{"formula": "α-cristobalite SiO2(101) with 4.9 single silanols per nm²", "case": "band of the antisymmetric C-H stretch of CH3 bonded to C (2 modes per cell) at the reacting site after the step O-H* + Si(nPr)(OMe)3 → O-Si(nPr)(OMe)2* + MeOH, 1.6 nm² cell", "xc": "rev-vdW-DF2", "remark": "not checked against measurements; the product may have lower forms", "per-cell infrared absorption intensity for light polarized normal to the surface [km/mol]": 19}